| Compound | System | Theory | Remark | Oxygen-17 quadrupolar coupling C_Q [MHz] |
|---|---|---|---|---|
| low-density amorphous InGaZnO₄ (5.53 g/cm³) | O atom (bonded to 2 Ga and 1 Zn; 3.29 Å from the defect) at interstitial H (charge -1; as a hydroxyl; nearest metals Zn at 2.3 Å, Zn at 2.4 Å, Ga at 3.0 Å, In at 3.0 Å and Zn at 3.0 Å) | HSE06 on r²SCAN geometries | such values missed their lab check; a learned potential made the glass; metals trap two of the electrons, and in HSE06 such forms are almost never as stable as charge +1; includes a lasting rearrangement of the glass | 5.85 |